{"formula": "ZnWO4", "sg": "P2/c", "case": "Si_W, substituted fraction x = 1/4", "xc": "PBEsol", "calculated widest gap near the Fermi level [eV]": 2.463, "calculated gap between filled and empty levels [eV]": 0.000}
{"formula": "L12 Pt3In", "sg": "Pm-3m", "case": "Au substituting for In, 1 in 8", "xc": "HSE06", "substitution energy [eV]": 2.61}
{"formula": "Ga3Al3P5Sb", "sg": "P3m1", "case": "Al_Ga× (site 2 of 3), relative to the pure elements, supercell of 36 atoms", "xc": "optB88-vdW", "remark": "doubtful: it includes the strain energy of another functional's geometry", "formation energy [eV]": -0.27}
{"formula": "ilmenite NiTiO3", "xc": "HSE06", "remark": "not the ground state", "calculated widest gap near the Fermi level [eV]": 3.936, "calculated gap between filled and empty levels [eV]": 3.936, "largest spin moment on one atom [μB]": 1.733, "experimental value": "ordered moment = 2.25 μB (ilmenite, for Ni)"}
{"formula": "MgPb2SSe2", "sg": "Imm2", "xc": "HSE06", "lattice constant a [Å]": 4.092, "lattice constant b [Å]": 5.952, "lattice constant c [Å]": 12.57, "density [g/cm³]": 6.819, "mean distance to the nearest neighbour [Å]": 2.830, "shortest distance between two atoms [Å]": 2.647}
{"formula": "CaAg2Cu9", "sg": "C2/m", "xc": "HSEsol", "density of states within about 0.4 eV of the Fermi level [states/eV per atom]": 0.259}
{"formula": "LiIn2BiS2", "sg": "I-4m2", "xc": "r2SCAN", "volume [Å³ per atom]": 27.3}
{"formula": "In8Sn3", "sg": "C2/m", "xc": "PBEsol", "lowest optical phonon at the zone centre (negative if imaginary) [cm⁻¹]": 25.04}
{"formula": "HfRuSb", "sg": "F-43m", "case": "Sb_Ru×, relative to the pure elements, supercell of 24 atoms", "xc": "PBEsol", "formation energy [eV]": 0.85}
{"formula": "CuAlGe", "sg": "F-43m", "xc": "PET-MAD-S 1.6 (machine-learned potential)", "longitudinal speed of sound in a polycrystal [km/s]": 5.249, "transverse speed of sound in a polycrystal [km/s]": 2.798, "elastic Debye temperature [K]": 371.4}
{"formula": "Pd9ZnBi2", "sg": "P4/mmm", "case": "Zn_Bi×, 24 atoms/cell", "xc": "HSE12", "density of states within about 0.4 eV of the Fermi level [states/eV per atom]": 0.422}
{"formula": "Cd4SSe3", "sg": "Pmm2", "case": "F_i×, relative to the pure elements, supercell of 32 atoms", "xc": "SOGGA", "remark": "doubtful: it includes the strain energy of another functional's geometry", "formation energy [eV]": -1.67}
{"formula": "CsRb3Ge2Cl6Br2", "sg": "Amm2", "xc": "PBEsol", "calculated band gap [eV]": 1.38}
{"formula": "Zr2O2TeS", "sg": "Cm", "xc": "SevenNet-0 (machine-learned potential)", "remark": "doubtful: it includes the strain energy of another functional's geometry", "formation energy [eV per atom]": -2.12}
{"formula": "Y3AuAl3Si2", "sg": "P31m", "case": "neutral Au vacancy, 54-atom cell, from the pure elements", "xc": "TM", "remark": "doubtful: it includes the strain energy of another functional's geometry", "formation energy [eV]": 1.34}
{"formula": "Ge5Si4C", "sg": "R3m", "case": "(11-20) face, 5.7 Å thick", "xc": "r2SCAN", "surface energy [J/m²]": 0.91}
{"formula": "Nb6WRh", "sg": "I4/mmm", "case": "neutral W vacancy, 32-atom cell, from the pure elements", "xc": "BEEF-vdW", "remark": "doubtful: it includes the strain energy of another functional's geometry", "formation energy [eV]": 2.23}
{"formula": "Cu3V2O8", "sg": "P21/c", "xc": "PBE0-1/3", "remark": "not the ground state", "calculated gap between filled and empty levels [eV]": 4.538, "largest spin moment on one atom [μB]": 0.783}
{"formula": "Ag3PTe4", "sg": "Pmn21", "xc": "PET-OMat-S (machine-learned potential)", "shear modulus (Hill average) [GPa]": 10.72, "Young's modulus (Hill average) [GPa]": 29.37, "highest zone-centre vibration of the computed cell [cm⁻¹]": 289.8, "Poisson's ratio (Hill average)": 0.369, "longitudinal speed of sound in a polycrystal [km/s]": 2.997, "transverse speed of sound in a polycrystal [km/s]": 1.365}
{"formula": "ScPt2Si", "sg": "Cmcm", "case": "(110) face, 6.9 Å thick", "xc": "SevenNet-0 (machine-learned potential)", "surface energy [J/m²]": 1.31}
{"formula": "BaAuIn3", "sg": "I4mm", "case": "V_In× (5-fold site), 25 atoms/cell", "xc": "r2SCAN", "density of states within about 0.4 eV of the Fermi level [states/eV per atom]": 0.453}
{"formula": "AlGa4P2As3", "sg": "Cm", "xc": "r2SCAN+D3(BJ)", "remark": "doubtful: it includes the strain energy of another functional's geometry", "energy of mixing from Al5P2As3 and Ga5P2As3 in the Imm2 structure [meV/atom]": -3.397}
{"formula": "BaCu3O4", "sg": "Cmmm", "case": "Lu_Ba, substituted fraction x = 1/4", "xc": "r2SCAN", "remark": "doubtful: the moment doesn't fit the electron count, so bands are partly filled on this k-mesh", "net spin moment of the cell [μB]": 3.895, "largest spin moment on one atom [μB]": 0.558}
{"formula": "MoRu2Co", "sg": "P-6m2", "case": "(11-20) surface, 5.4 Å film", "xc": "r2SCAN", "mean distance to the nearest neighbour [Å]": 2.509, "distance between the film's outermost nuclei [Å]": 3.962, "shortest distance between two atoms [Å]": 2.380}